Simulation summary

* NiFe$_{3}$P$_{4}$ in Pm, element: Fe: DFT (r2SCAN) ⁵⁷Fe Δδ$_{IS}$ (max − min over sites) 0.05 mm/s, ΔE$_{Q}$(⁵⁷Fe) 0.69 mm/s